First-principles data

[RPBE//r2SCAN+rVV10] initially unpassivated copper (111) surface with hydrogen adsorbed to an areal density of 18.2 atoms/nm², surface area of 0.66 nm² per cell (remark: r2SCAN+rVV10 missed its lab check on level shifts): WF = 4.62 eV, work function shift with respect to the unmodified surface = -0.04 eV
[RPBE on rescaled r2SCAN geometries] NiSi2 in Fm-3m, free-standing 0.63 nm diameter [110] nanowire, 9 atoms per repeat, as Ni3Si6 (remark: this method missed its lab check on elements' work functions): work function Φ = 4.72 eV
[rev-vdW-DF2] CH₃O-covered Al/Rh-terminated RhAl(110), in-plane cell area 1.01 nm²: work function Φ at 5.9 nm⁻² = 2.66 eV, average Bader charge per adsorbate at a coverage of 5.9 nm⁻² = -0.86 e, work function Φ at 6.9 nm⁻² = 2.96 eV, average Bader charge per adsorbate at a coverage of 6.9 nm⁻² = -0.85 e
[RPBE//r2SCAN+rVV10] initially clean cubic TaN(100) with 5.2 nm⁻² of N replaced, each by 3 Cl, surface area of 0.77 nm² per cell (remark: a rebuilt layer, which a real surface needn't reach; r2SCAN+rVV10's magnetism here may be an artefact; the slab may be too thin; the starting surface has a lower form): WF = 4.07 eV, work function shift with respect to the unmodified surface = 1.12 eV
[rev-vdW-DF2] C₂H₅ adsorbed on Al-terminated θ-CuAl₂(001), in-plane cell area 1.46 nm² (remark: the surface itself rearranges): work function Φ at 6.2 nm⁻² = 4.26 eV, average Bader charge per adsorbate at a coverage of 6.2 nm⁻² = -0.68 e, work function Φ at 8.2 nm⁻² = 4.22 eV, average Bader charge per adsorbate at a coverage of 8.2 nm⁻² = -0.68 e, work function Φ at 8.9 nm⁻² = 4.14 eV, average Bader charge per adsorbate at a coverage of 8.9 nm⁻² = -0.68 e
[PBEsol on rescaled r2SCAN geometries] TiAl in P4/mmm, substrate-free layer, 0.46 nm thick, parallel to the (111) plane, 2 atomic layers thick, indices refer to the four-atom unit cell (remark: this method missed its lab check on elements' work functions): work function Φ = 4.40 eV
[rev-vdW-DF2] oxygen adatom layer on the CoAl(110) surface exposing both aluminum and cobalt, in-plane cell area 0.91 nm² (remark: the surface itself rearranges; the program warned about an electronic state): work function Φ at 13.2 nm⁻² = 5.11 eV, average Bader charge per adsorbate at a coverage of 13.2 nm⁻² = -1.52 e
[r2SCAN+rVV10] single Ru atom on S-deficient freestanding monolayer 1T-TiS₂, one S atom removed from the top surface, at its adsorption site for approach from above, sheet supercell of 47 atoms: vacuum level on the atom's side minus Fermi level = 5.58 eV
[RPBE//r2SCAN+rVV10] initially bare Al(110), after adsorbing 6.7 O per nm², 0.90 nm² cell (remark: a rebuilt layer, which a real surface needn't reach; r2SCAN+rVV10 missed its lab check on level shifts): WF = 4.37 eV, work function shift with respect to the unmodified surface = 0.35 eV
[PBEsol on rescaled r2SCAN geometries] NiAl in Pm-3m, free-standing 1.21 nm thick (110) film, 6 atomic layers, with 8.6 O atoms/nm² adsorbed in an ordered layer on the top face (remark: this method missed its lab check on elements' work functions): average work function of the top and bottom surfaces = 5.23 eV
[rev-vdW-DF2] an adlayer of TiCp on Si-terminated C49-TiSi2(021) (axes a < c < b), 1.36 nm² cell (remark: lies above a mixture of thinner and denser layers in rev-vdW-DF2): work function Φ at 3.7 nm⁻² = 3.67 eV, average Bader charge per adsorbate at a coverage of 3.7 nm⁻² = 0.59 e
[r2SCAN+rVV10] initially bare Ni(111), after adsorbing 9.6 Cl per nm², 0.62 nm² cell (remark: this method missed its lab check on level shifts): WF = 5.46 eV, work function shift with respect to the unmodified surface = 0.52 eV
[r2SCAN+rVV10] pseudomorphic Rh overlayer on Au(111), θ = 2 ML: WF = 4.77 eV, nearest-neighbour distance between first-layer atoms and substrate Au atoms = 2.83 Å, Bader atomic charge averaged over the first layer = 0.11 e, abs(ms) per atom in the topmost layer, Hirshfeld partitioning = 1.49 Bohr magnetons, top-layer d-band center, εd − EF = -1.65 eV
[r2SCAN+rVV10] pseudomorphic Os film on the bare MgO(100) surface, θ = 2 ML: WF = 5.19 eV, nearest-neighbour distance between first-layer atoms and substrate O atoms = 2.22 Å, Bader atomic charge averaged over the first layer = -0.16 e, abs(ms) per atom in the topmost layer, Hirshfeld partitioning = 0.83 Bohr magnetons, top-layer d-band center, εd − EF = -1.62 eV
[r2SCAN+rVV10] one Sr atom on free-standing graphene with a single C vacancy whose 3 rim atoms are replaced by N, where it lands, in a periodic sheet of 71 atoms: vacuum level on the atom's side minus Fermi level = 2.24 eV
[rev-vdW-DF2] surface-bound NH on the (111) facet of molybdenum, in-plane cell area 1.2 nm²: work function Φ at 7.5 nm⁻² = 3.10 eV, average Bader charge per adsorbate at a coverage of 7.5 nm⁻² = -0.97 e